At the HSEsol level, the triclinic AgCu3In(001) surface in P-1, No. 2 (6.1 Å film) shows a calculated band gap of 0.00 eV.
According to GGA-PBEsol, monoclinic ordered MoTa0.5Nb0.5As3 in Cm, No. 8 has a calculated band gap of 0.00 eV.
According to HSE, the trigonal BiGeLiTe3(11-20) surface in P3m1, No. 156 (4.3 Å film) has a calculated band gap of 1.73 eV.
At the GGA-PBEsol level, monoclinic ordered Mg0.4Cd0.4Hg0.2S in Cm, No. 8 shows a calculated band gap of 1.29 eV.
At the HSE level, orthorhombic Ba2GeO4 (dibarium germanate) in Ama2, No. 40 shows a calculated band gap of 5.29 eV.
According to r²SCAN, monoclinic Al4GdGe2Pt in C2/m, No. 12 has a calculated band gap of 0.00 eV.
At the r²SCAN level, monoclinic CaMgN3Nb in C2, No. 5 shows a calculated band gap of 1.56 eV.
According to LDA, a (001) film of BaGeNi (about 8 Å thick (on the ordered crystal's own axes), with Sn for the outermost Ge) has a calculated band gap of 0.00 eV.
At the optB88-vdW level, a (10-10) film of ZrAuIn (about 12 Å thick (on the ordered crystal's own axes), with Ag for the outermost Au) shows a calculated band gap of 0.00 eV.
At the HSE level, the orthorhombic Al2La3Sn2(100) surface in Immm, No. 71 (4.4 Å film) shows a calculated band gap of 0.00 eV.
According to HISS, the tetragonal AlIr2Mo(110) surface in P4/mmm, No. 123 (4.0 Å film) has a calculated band gap of 0.00 eV.
At the rMS-RPBEl level, the monoclinic Au2Ni4Si7(001) surface in C2/m, No. 12 (7.5 Å film) shows a calculated band gap of 0.00 eV.